Calculated properties

Compound, Space group, System, Theory, Remark, Result
NbMo3S7Se, Cm, "neutral S vacancy (site 2 of 7), 24-atom cell", r2SCAN, -, density of states within about 0.4 eV of the Fermi energy 0.329 states/eV per atom
ordered Mg0.2Cd0.8Se, -, "(010) thin film, about 9 Å thick ({110} on the underlying cubic axes)", GAM, -, valence band maximum below the vacuum level 5.77 eV
BiInTe2(11-20) surface, "R-3m, no. 166", 4.5 Å film, PBEsol, -, specific surface energy 0.32 J m-2
Cu5Pt3, "Cmmm, no. 65", "Zn_Cu (site 1 of 3), 1 in 20", r2SCAN, -, density of states within about 0.4 eV of the Fermi energy 0.608 states/eV per atom
Pd3Pt4Sb(100) surface, "I4/mmm, no. 139", 9.9 Å film, HSE06, -, density of states within about 0.2 eV of the Fermi energy 0.631 states/eV per atom
Sn2CdMg3O8, "Pm, no. 6", -, SevenNet-l3i5 (machine-learned potential), -, G_Hill 60.59 GPa; polycrystalline Young's modulus (Hill) 154.9 GPa; highest phonon frequency at q = 0 for the cell used in the calculation 638.3 1/cm; mixing energy relative to Cd2SnO4 and Mg2SnO4 in the Pbam structure 18.96 meV/atom; Hill-averaged Poisson ratio 0.279; longitudinal wave velocity of the polycrystalline aggregate 6.037 km/s
InCdLiTe2Se, "P1, no. 1", -, HSE06, -, bulk modulus B 30 GPa
HfMgN2, "R-3m, no. 166", -, LDA, doubtful: it includes the strain energy of another functional's geometry, formation energy -2.04 eV per atom
CoPtNi3Al3, Pm, "neutral Al-on-Ni antisite (site 2 of 3), 24-atom cell, from the pure elements", PET-OMat-S (machine-learned potential), -, E_form 0.27 eV
YScIr, Pnma, "(001) surface, 17.1 Å film", vdW-DF-C09, -, theoretical bandgap 0.00 eV
GaCu2Mn(110) surface, "Fm-3m, no. 225", 8.3 Å film, HSE06, doubtful: it includes the strain energy of another functional's geometry, specific surface energy 1.15 J m-2
HfRhAs, Pnma, "(001) surface, 11.3 Å film", r²SCAN+SOC, -, electron work function 4.00 eV
TaPtSe3Te, Cm, -, HSE06+D3(BJ), -, density of states within about 0.2 eV of the Fermi energy 0.456 states/eV per atom
OsCo3V4, "Im-3m, no. 229", -, LDA, -, density of states within about 0.4 eV of the Fermi energy 1.312 states/eV per atom; spin polarization near the Fermi level 15.99 %; G_Hill 70.12 GPa; polycrystalline Young's modulus (Hill) 193.2 GPa; highest phonon frequency at q = 0 for the cell used in the calculation 317.4 1/cm; largest local magnetic moment (spin contribution) 1.170 Bohr magnetons
V5Au, Cmmm, "Pd substituting for Au, 1 in 4", PBEsol, -, density of states within about 0.4 eV of the Fermi energy 1.021 states/eV per atom
FeCo5Al4, P4/mmm, -, PBEsol, -, lowest zone-center optical phonon frequency (negative if imaginary) 104.1 1/cm
Zr3AlCN, P-3m1, "neutral Zr vacancy (next to 3 C), 36-atom cell", LDA, -, density of states within about 0.4 eV of the Fermi energy 0.445 states/eV per atom
Hf2S3Se, Pm, "sheet, 1 layer", rVV10, doubtful, average electron effective mass 0.41 m_0
Zr8C4O, P-4m2, "neutral Zr vacancy (site 1 of 4), 26-atom cell", HSE06, -, density of states within about 0.4 eV of the Fermi energy 0.380 states/eV per atom
NaBC(11-20) surface, "P6_3/mmc, no. 194", 5.6 Å film, r²SCAN+D3(BJ)-ATM, -, conduction band minimum below the vacuum level 1.79 eV
GaB4P4Sb, "I-4, no. 82", "neutral Ga_Sb, 40-atom cell, from the pure elements", HSE06, doubtful: it includes the strain energy of another functional's geometry, E_form 2.25 eV
Ti2Ni9Zn, P4/mmm, "neutral Ni vacancy (site 2 of 4), 48-atom cell, from the pure elements", PBEsol, -, E_form 2.09 eV
MgZnO2, Pmma, "Ga substituting for Zn (site 1 of 2), 1 in 8", PET-MAD-S 1.6 (machine-learned potential), -, ΔE_sub 0.76 eV
Fe2Ga2S5, P-3m1, "sheet, 1 layer", HSE06, not the ground state, largest local magnetic moment (spin contribution) 3.626 Bohr magnetons
L12 SnPd3, -, "Mo_Sn, 1 in 8", optB88-vdW, doubtful: it includes the strain energy of another functional's geometry, ΔE_sub 2.20 eV
Ti2TaNi2Al5, P4/mbm, "neutral Al vacancy (next to 4 Al, 4 Ni and 4 Ti), 40-atom cell", PBEsol, -, density of states within about 0.4 eV of the Fermi energy 0.622 states/eV per atom
NbAu2, P6/mmm, "(10-10) surface, 12.0 Å film", HSE06, -, electron work function 5.35 eV
PbThBr6, "P-31c, no. 163", -, r2SCAN, -, average ε_∞ 3.951; directionally averaged long-wavelength refractive index 1.988; refractive index difference n_e − n_o 0.040
Sn3Ba, -, "(0001) thin film, about 8 Å thick, with Pb for the outermost Sn", PBEsol, doubtful, density of states within about 0.2 eV of the Fermi energy 0.671 states/eV per atom
CaSr4Ba(110) surface, "P4/mmm, no. 123", 13.3 Å film, r²SCAN+SOC, "doubtful: the cells may differ in a second way, such as a distortion that only some of them made, so their differences needn't come from the stated change", electron work function 2.57 eV
InGeTe3, "P-31m, no. 162", -, LDA, -, mean atomic volume 29.6 Å^3/atom
SnAu2SrS4(100) surface, "I222, no. 23", 12.9 Å film, PBEsol+D3(BJ), doubtful: it includes the strain energy of another functional's geometry, specific surface energy 0.81 J m-2